First-principles data

## LaPtAu2 in C2/c, at 3 GPa
r2SCAN+rVV10 results
near-Fermi-level density of states (DOS, window half-width ≈ 0.2 eV): 0.374 states/eV per atom

## ordered In0.8Al0.2As in Cm
HSE results
ΔHf: -0.42 eV/atom

## Na5CuN2 in I4/mmm
r²SCAN results
near-Fermi-level density of states (DOS, window half-width ≈ 0.2 eV): 0.379 states/eV per atom

## Cd3SnS2Se2 in Pmm2, at the lattice parameters of Pb3SnS2Se2
GGA-PBEsol results
near-Fermi-level density of states (DOS, window half-width ≈ 0.2 eV): 0.130 states/eV per atom

## KFeO3 in Pm-3m, on the lattice of KOsO3
r²SCAN results
compression modulus: 92 GPa

## Pb2Sn2HgS5 in Cm, +1.5% equibiaxial strain in (001)
PET-OMat-S (machine-learned potential) results
volume: 27.0 Å3/atom

## TiTaFeRh in F-43m
MACE-MPA-0 (machine-learned potential) results
volume: 14.9 Å3/atom

## Ba2OSe in P4/nmm
HSEsol results
calculated electronic band gap: 3.00 eV